First-principles data

When CuMgScSe3 (Cmcm) is calculated with r2SCAN shifted to the HSE06 gap, the computed onset above band gap is 0.18 eV, the onset of direct absorption at 10 per μm is 2.65 eV, the direct absorption at 589 nm is 2.9 per μm and the efficiency of an ideal solar cell 0.5 μm thick by direct absorption is 24.6 %.
When SrMnN2 (P2_1/c, no. 14) is calculated with DFT-r2SCAN, the largest spin moment within a sphere is 1.90 μB and the best other order less best altermagnet is -185 meV per magnetic atom.
We ran r2SCAN+U on NaNpSn2Cl8 (P-1, no. 2) and found that its formation energy is -1.68 eV per atom.
We ran r2SCAN+rVV10 on TlScCl4 (P2/c) and found that its density is 3.72 g/cm³.